clean TiN(100) slab versus an a-Si$_3$N$_4$ slab with mixed termination (4.3 NH$_2$ + 4.3 NH per nm²), initial uptake of (2,4-dimethylpentadienyl)(ethylcyclopentadienyl)ruthenium after the inhibitor butanal (100 Pa; a full layer wherever it stays), precursor at 10 Pa
functional: transition-state theory on rev-vdW-DF2//r²SCAN+rVV10 (no better than guessing on published processes)
remark: this method missed its lab check on sticking probabilities; first steps on ideal surfaces, not a film's selectivity; one patch of a glass that a learned potential made; the limits are for a further step that takes 1 s or no time; the slab has a lower form; this approach missed its lab check on selectivity; uptake on Si3N4 may be too low; uptake on TiN(100) may be too low
lower limit of log10 of the uptake rate on TiN(100) over that on Si$_3$N$_4$ at 150 °C: -66.5
log10(r_TiN(100)/r_Si$_3$N$_4$) upper bound (150 °C): -59.2